DFT results

the gas-phase oxidative addition Pt(acac)2 + N2H4 → Pt(acac)2(NH2)2, acac: acetylacetonate by transition-state theory with Eckart tunneling on PBE0-D3(BJ)//ωB97X-D3(BJ) (remark: the same calculation in ωB97M-V missed its lab check on rates; spin-contaminated; may be far slower at low pressure) → decadic logarithm of the reaction rate constant in cm³ per molecule per second at 100 °C in the high-pressure limit -46.4, decadic logarithm of the reaction rate constant in cm³ per molecule per second at 200 °C in the high-pressure limit -39.4, decadic logarithm of the reaction rate constant in cm³ per molecule per second at 300 °C in the high-pressure limit -34.9, decadic logarithm of the reaction rate constant in cm³ per molecule per second at 400 °C in the high-pressure limit -31.6
amorphous oxide with a metal composition of In:Ga:Zn = 4:2:3, In atom (bonded to 6 O; 3.64 Å from the defect) at an O vacancy holding one H (charge -1; as H on metal; the missing O was bonded to 3 In and 1 Zn; nearest metals In at 2.0 Å, In at 2.0 Å, Zn at 2.3 Å, In at 2.7 Å and Zn at 3.2 Å) by r²SCAN (remark: not checked against measurements; a learned potential made the glass; it may ionize in a larger cell; metals trap two of the electrons, and in HSE06 such forms are almost never as stable as charge +1; without the cell's charged background, about 0.2 eV higher per unit of positive charge; with the core hole its sign may differ) → In 1s BE shift (initial state only) vs. mean In BE of the defect-free film 0.06 eV, In 1s BE shift (initial state only, same atom, defective minus pristine) 0.03 eV
bare Al(111), ordered monolayer of the alcohol C8H18O (R-OH → RO* + ½ H2, R = octyl), 3.63 molecules per nm², 1 per cell by rev-vdW-DF2 (remark: this kind of calculation missed its lab check) → monolayer thickness (top atom of the uncoated surface to top atom of the molecules, excluding H) 8.6 Å
Si-alloyed polar Pca2₁ Hf0.25Zr0.75O2 with Si on 3.12% of cation sites, σ = 0, single SQS configuration, Zr24Hf7SiO64 by GGA-PBEsol (remark: not checked against measurements) → Hill-averaged bulk modulus 197 GPa, GH 95 GPa
AlIr in Pm-3m, vacancy-assisted zinc migration, substituting for Ir, as a complex with a vacant Ir site by r²SCAN → Bader charge of Zn in the lowest-energy configuration -0.19 e, magnetic moment of Zn in the lowest-energy state 0 Bohr magnetons, defect relaxation volume in the ground state -4.3 Å³, d_min(Zn-Al) in the lowest-energy configuration 2.59 Å, d_min(Zn-Ir) in the lowest-energy configuration 2.92 Å
reaction TiCpCl3* → TiCpCl2* + Cl* on Al-terminated Al3Ti(110) precovered with 2.9 CH3CH(CH2)CH3 per nm², supercell area of 1.4 nm² by RPBE//rev-vdW-DF2 (remark: the program warned about an electronic state; the layer rearranges into a higher form than its reference, and a lower one may exist; the search may have missed a lower arrangement of the layer; the reactant is unbound in this method, so this means little) → activation energy (Ea) relative to the adsorbed reactant state 1.23 eV
α-quartz GeO2 in P3121, Y on Ge's site, charge +2, spin 3/2, about C1 symmetry, nucleus: O with 1 Ge at 1.82 Å and 1 Y at 2.39 Å, 2.9 Å from the atom with the most spin by DD-PBE0 on HSE06 geometries (remark: a lower, rearranged state exists; a state with opposed spins is lower; the ground state is unsure) → ¹⁷O hyperfine coupling (Axx + Ayy + Azz)/3 -20.1 MHz, ¹⁷O anisotropic HFCC A_aniso (A∥ = A_iso + 2A_aniso) -45.8 MHz, ¹⁷O quadrupole coupling constant -14.5 MHz, N↑ − N↓ in the atom's Voronoi cell 0.950 electrons
S in place of one Ti atom 4.5 Å below the Ti(0001) surface by rev-vdW-DF2 (remark: magnetic, but relaxed without spin) → vertical offset of S above the highest atoms of the clean substrate -4.55 Å, distance of S from the ideal lattice position 0.35 Å, closest sulfur–titanium contact distance 2.56 Å, Bader effective charge of S -1.57 e, maximal displacement magnitude among host atoms 0.62 Å
amorphous In-Ga-Zn oxide (In:Ga:Zn = 5:1:3), O atom (bonded to 1 In and 2 Ga; 3.71 Å from the defect) at interstitial H (charge -1; as a hydroxyl; nearest metals Zn at 2.3 Å, Zn at 2.4 Å, In at 2.5 Å, Zn at 2.7 Å and Ga at 2.8 Å) by LAK on r2SCAN geometries (remark: such values missed their lab check; a learned potential made the glass; the structure isn't a minimum in HSE06; it may ionize in a larger cell; metals trap two of the electrons, and in HSE06 such forms are almost never as stable as charge +1; includes a lasting rearrangement of the glass; the sign means little, as η is near 1) → nuclear quadrupole coupling constant C_Q of ¹⁷O 4.31 MHz
single nitrogen vacancy near the interface of fully strained Al0.5Ga0.5N on (0001)-oriented GaN, 6.1-Å depth in GaN relative to interface 2, (000-1) (N-polar) GaN face adjoining Al0.5Ga0.5N, bonded to 4 Ga atoms by HSE (remark: one site in one model; this method missed its lab check) → (+3/+1) charge transition level above the VBM of GaN 0.47 eV, Ec − E(+3/+1), GaN 2.74 eV, (+3/+1) charge transition level above the VBM of Al0.5Ga0.5N 0.70 eV, Ec − E(+3/+1), Al0.5Ga0.5N 3.45 eV, (+1/0) charge transition level above the VBM of GaN 3.10 eV, Ec − E(+1/0), GaN 0.11 eV
amorphous In-Ga-Zn oxide (In:Ga:Zn = 1:3:2), In atom (neighbours O at 2.09, 2.09, 2.14, 2.18 and 2.21 Å; nearest metal Ga at 3.25 Å; 2.48 Å from the defect) at interstitial H (charge +1; as a hydroxyl; nearest metals Zn at 2.4 Å, In at 2.5 Å, Zn at 2.6 Å, Ga at 2.8 Å and Zn at 3.5 Å) by LAK ΔSCF on r2SCAN geometries (remark: not checked against measurements; a learned potential made the glass; without the cell's charged background, about 0.2 eV higher per unit of positive charge) → In 3d binding energy relative to the average for indium in the defect-free film 0.39 eV
wurtzite aluminum nitride in P63mc, gallium on the aluminum site complexed with germanium on the aluminum site, charge 0, spin 1/2, about Cs symmetry, nucleus: N with 4 Al at 1.88 to 1.89 Å, 4.8 Å from the atom with the most spin by r2SCAN on HSE06 geometries (remark: this charge is never the stable one) → CQ(¹⁴N) -0.15 MHz, N↑ − N↓ in the atom's Voronoi cell 0.011 electrons
the gas-phase oxidative addition CuCp + CH3OH → CuH(CH3O)Cp by ωB97X-D3(BJ) (remark: a species has a lower, rearranged form) → entropy change of the reaction at 298 K and 1 bar -143.1 J/(mol K), vibrational zero-point term in ΔrH -4.8 kJ mol⁻¹
monoclinic ZrO2 in P21/c, Y on Zr's site next to interstitial H, charge +1, spin 1/2, about C1 symmetry, nucleus: O with 2 Zr at 2.03 to 2.10 Å and 1 Y at 2.16 Å, 2.74 Å from the atom with the most spin by DD-PBE0 on HSE06 geometries (remark: a lower, rearranged state exists) → ¹⁷O hyperfine coupling (Axx + Ayy + Azz)/3 -2.21 MHz, ¹⁷O anisotropic HFCC A_aniso (A∥ = A_iso + 2A_aniso) -2.57 MHz, N↑ − N↓ in the atom's Voronoi cell 0.013 electrons
N_2O≡Si• dangling bond with added S, near the Si4O5N2/Si(001) interface, d_int = 4.1 Å (in a-Si4O5N2, from interface #1) by r²SCAN (remark: one site in one model; the site was built around H, so may be tight; a lower structure may be missing; the passivant also bonds to other atoms; not checked against measurements) → Eb(S) at constant q = -1 (vs. free S atom, Eb > 0 means bound) 3.41 eV, sulfur binding energy referenced to the free atom for a Fermi level at the silicon valence band edge (positive when bound) 2.34 eV, E_bind (isolated S atom reference, EF = EV + Eg/2 of Si, > 0 if bound) 2.72 eV, sulfur binding energy referenced to the free atom for a Fermi level at the silicon conduction band edge (positive when bound) 3.10 eV
amorphous GaZnO_x (Ga/Zn = 1/2), O atom (bonded to 1 Ga and 2 Zn; to 2 Ga and 2 Zn without the defect; 3.14 Å from the defect) at interstitial H (charge -1; as a hydroxyl; nearest metals Zn at 2.4 Å, Zn at 2.5 Å, Zn at 2.6 Å, Zn at 2.6 Å and Ga at 3.2 Å) by r²SCAN (remark: not checked against measurements; a learned potential made the glass; metals trap two of the electrons, and in HSE06 such forms are almost never as stable as charge +1; includes a lasting rearrangement of the glass; without the cell's charged background, about 0.2 eV higher per unit of positive charge; with the core hole its sign may differ) → O 1s BE shift (initial state only) vs. mean O BE of the defect-free film -0.34 eV, O 1s BE shift (initial state only, same atom, defective minus pristine) -0.29 eV